With rev-vdW-DF2, we obtain for a two-dimensional crystal of PbSnO<sub>2</sub> (P2<sub>1</sub>/m, no. 11) (2L) a mean distance to the nearest neighbour of 2.222 Å, a height between the outermost atoms of 7.574 Å and a mean spacing of the layers of 5.074 Å.
With PET-OMAD-S+D3(BJ) (machine-learned potential), we obtain for substitutional C on the As site in Li<sub>4</sub>Zn<sub>4</sub>AsP<sub>3</sub> (P-43m, no. 215) (1 of 4 replaced) a substitution energy of 2.96 eV.
With PW91, we obtain for Sc9Al6CN14 (C2/m) (remark: doubtful: the moment doesn't fit the electron count, so bands are partly filled on this k-mesh) a largest spin moment on one atom of 0.199 μB.
With LAK, we obtain for a neutral Hf-on-Sb antisite defect in SrHfSb<sub>2</sub>Te<sub>2</sub> (P4mm, no. 99) (24-atom supercell) a net spin moment of the cell of 1.001 μB and a largest spin moment on one atom of 0.383 μB.